Formula; Symmetry; System; Theory; Result
tetragonal Zr4NiGa; #124; -; r²SCAN+rVV10; density of states within about 0.4 eV of the Fermi level 1.148 states/eV per atom
CdZnO2; Pna21; (010) surface, 10.3 Å film; HSE06; electron affinity 4.53 eV